Computed values

Task: estimate the optB86b-vdW result for the (111) surface of AgSn2 (Fm-3m) (15.7 Å film).
Answer: work function φ 4.30 eV

Task: estimate the PBEsol+D3(BJ) result for a sheet of Bi3SbTe6 (Pm) (2 layers) (remark: doubtful).
Answer: ionization potential 5.07 eV

Q: What does DFT (PBE) give for a neutral C-on-Ge antisite in GeSi5C6 (P3m1) (48-atom cell, from the pure elements)?
A: The formation energy E_f is 2.06 eV.

Task: estimate the r2SCAN meta-GGA result for the (100) surface of BAl2P2As (Imm2) (9.2 Å film).
Answer: calculated electronic band gap 1.17 eV

Q: What does DFT (PBE) give for Hf8C5N (C222)?
A: The ρ_calc is 12.63 g/cm³, the average nearest-neighbor distance is 2.268 Å, the length of lattice vector a is 6.514 Å, the b lattice parameter is 9.308 Å, the c-axis length is 6.513 Å and the average nearest-neighbor distance around N (CN = 6) is 2.314 Å.

Q: What does TPSS give for CdMg₂As₂ (P4̄m2)?
A: The E_form is -0.41 eV per atom.

Q: What does DFT (PBE) give for Zn4Te3S (P-43m)?
A: The length of lattice vector a is 6.002 Å.

Q: What does mBJ give for Na₃SbO₃ (I4̄3m)?
A: The calculated largest gap near EF is 4.107 eV and the calculated occupied-unoccupied gap is 4.107 eV.

Task: estimate the PBE+D3(BJ) result for a neutral vanadium interstitial in VMoS₄ (P6̄m2) (24 atoms per supercell, pure elements as reference).
Answer: formation energy E_f -0.39 eV

Q: What does DFT (PBE) give for the (010) surface of TiSi (Cmmm) (4.1 Å film) (remark: doubtful: it includes the strain energy of another functional's geometry)?
A: The surface formation energy is 1.01 J m-2.

Task: estimate the DFT (PBE) result for BaSrHf2O6 (Cmmm) (remark: doubtful).
Answer: directionally averaged hole effective mass (harmonic mean) 1.305 mₑ

Q: What does DFT (PBEsol) give for the (11-20) surface of HfMoN2 (P-6m2) (8.8 Å film)?
A: The DOS within ~0.2 eV of EF is 0.452 states/eV per atom.

Task: estimate the r2SCAN meta-GGA result for an AgW₂(112̄0) slab (P3̄m1) (d_slab = 6.9 Å).
Answer: work function φ 4.89 eV

Task: estimate the PBE0@PBE result for GaInO₃ (R32).
Answer: calculated largest gap near EF 3.954 eV and calculated occupied-unoccupied gap 3.954 eV
Experimentally, GaInO3 (β-Ga2O3 type, C2/m) has a band gap of 3.3 eV (approximate).

Q: What does DFT (PBE) give for an AlCd(101̄0) slab (R3̄m) (d_slab = 5.1 Å) (remark: doubtful)?
A: The DOS within ~0.2 eV of EF is 0.274 states/eV per atom.

Q: What does r2SCAN meta-GGA give for a neutral Al vacancy defect (site 3 of 4) in kyanite (Al₂SiO₅) (32-atom host supercell)?
A: The net spin magnetization integrated over the cell is 3 μB and the largest local spin magnetic moment μ_spin is 0.459 μB.